Simulation summary

NiSnF6 (space group R-3) was studied in r2SCAN+rVV10, where its density equals 4.90 g cm⁻³, its formation energy with respect to competing phases equals -65 meV per atom and its cohesive energy Ec equals 4.30 eV per atom.
Within DFT (PBE), orthorhombic BaCaDy2Se4S (space group No. 36) is found to have a formation energy of -2.0 eV per atom.